Computed values

Calculations on a Si atom (in Cl2Si; bonded to 2 Cl, and to 3 Ru of the surface) of reacted SiHCl3 (split into Cl2Si (on Ru), H (on Ru) and Cl (on Ru)) on bare Ru(0001) (coverage 0.99 per nm²) with r2SCAN ΔSCF on r2SCAN+rVV10 geometries (remark: not checked against measurements; other products may be lower) yield a ΔEB(Si 2p3/2) with Φ of the adsorbate-free surface added, referenced to the Si site bonded to H and 3 Cl in gaseous SiHCl₃ of -4.36 eV, an initial-state part of the Si 2p3/2 shift (relative to Si bonded to H and 3 Cl in gaseous SiHCl3, after adding the adsorbate-free surface's work function) of -0.93 eV and a final-state (screening) part of the Si 2p3/2 shift (relative to Si bonded to H and 3 Cl in gaseous SiHCl3, after adding the adsorbate-free surface's work function) of -3.43 eV.
Calculations on the silylation channel of the gas-phase HfCl₄ + SiHCl₃ reaction leading to Hf(SiCl₃)Cl₃ + HCl with ωB97M-V//ωB97X-D3(BJ) (remark: not checked against measurements) yield an enthalpy of reaction at 298 K of 193.3 kJ/mol, a Gibbs free energy of reaction at 100 °C and 1 bar of 195.0 kJ/mol, a Gibbs free energy of reaction at 200 °C and 1 bar of 196.3 kJ/mol, a Gibbs free energy of reaction at 300 °C and 1 bar of 197.6 kJ/mol and a Gibbs free energy of reaction at 400 °C and 1 bar of 198.9 kJ/mol.
Calculations on PCl3 adsorbed on bare anatase TiO2(101) (coverage 0.86 per nm², reacted: split into PCl2 (on O and Ti) and Cl (on Ti), 1 P-Cl bond opened) with rev-vdW-DF2//r2SCAN+rVV10 (remark: not checked against measurements; other products may be lower) yield a reactive adsorption energy from the gas (negative if exothermic) of -1.56 eV.
Calculations on a Zn atom (bonded to 4 O; 2.47 Å from the defect) at an O vacancy holding two H (charge +2; as one H on metal and a hydroxyl; the missing O was bonded to 3 In and 1 Ga; nearest metals Ga at 1.8 Å, In at 2.3 Å, In at 2.3 Å, In at 2.3 Å and In at 3.5 Å) in non-crystalline In–Ga–Zn oxide with [In]:[Ga]:[Zn] = 5:1:3 with HSE06 on r2SCAN geometries (remark: such values missed their lab check; a learned potential made the glass) yield a ⁶⁷Zn quadrupole coupling constant (C_Q) of 16.7 MHz.
Calculations on dissociative electron capture by gaseous GeBr₃ to give GeBr₂⁻ and atomic bromine with CCSD(T)//ωB97X-D3(BJ) (remark: not checked against measurements) yield a thermochemical threshold Eth(0 K) of -0.22 eV.
Calculations on an ordered monolayer of the alcohol C12H26O (R-OH → RO* + H*, R = dodecyl, H* on a surface anion) on clean (-111) surface of monoclinic HfO₂ (4.58 molecules per nm², 2 per cell) with rev-vdW-DF2 (remark: this kind of calculation missed its lab check; such changes were mostly too negative; protons moved, so the layer isn't quite the equation's product) yield a ΔΦ (vacuum level shift, no band bending) of -1.66 eV.
Calculations on B2 ScRu [Pm-3m] with r2SCAN + spin-orbit coupling + Boltzmann transport (remark: the same calculation in r2SCAN missed its lab check) yield an electron mean free path λ at 295 K, from the ρλ product and the phonon-limited resistivity of 9.33 nm and a current-weighted electron mean free path at 295 K of 10.8 nm.
Calculations on gaseous MnMe(CO) (name: carbonyl(methyl)manganese) with PBE0-D3(BJ)//ωB97X-D3(BJ) (remark: not checked against measurements; a structure keeps a stray imaginary mode) yield a vertical ionisation energy (VIE) of 7.16 eV, an adiabatic IP of 6.60 eV, an EA_vert of 0.57 eV and an EA_adiab of 0.60 eV.